Calculated properties

- CsZn3PBr4 (space group P3m1), temperature: 300: Boltzmann equation in PET-MAD, on a structure that the potential relaxed and DFT didn't phonon ⟨Γ/ω⟩ at 300 K (MLIP, BTE) 26.5 %
- Nb₂Te (space group No. 123): a sum over the Fermi surface (r2SCAN on LDA's structure, without spin-orbit coupling) average unscreened plasma frequency 3.81 eV, lowest Drude plasma frequency in any crystal direction 1.14 eV, max. eigenvalue of the ω_p tensor 4.60 eV, rms electron velocity at the Fermi level 3.87 10⁵ m/s, bulk resistivity times mean free path, ρ_0λ 15.4 10⁻¹⁶ Ω m², best-axis ρλ product 10.8 10⁻¹⁶ Ω m²
- Ba2Th3Pd5P5 (space group P3m1): DFT (r2SCAN) atomic volume 21.9 Å^3/atom
- WRhPt (space group No. 62): DFT (r2SCAN) atomic volume 14.7 Å^3/atom